DFT results

r²SCAN predicts that Ca$_{2}$LaPd$_{2}$ (space group P2$_{1}$/m) has an unscreened free-carrier plasma energy ħω_p of 2.41 eV, a lowest unscreened intraband plasma energy over electric-field directions of 2.07 eV, an energy of the lowest plasmon mode of 9.30 eV, a quasi-static Q$_{LSPR}$ (−ε$_{1}$/ε$_{2}$) at 633 nm of 0.34, a solar-weighted absorptance of an optically thick sample of 45 % and a VLT (10 nm film) of 41 %.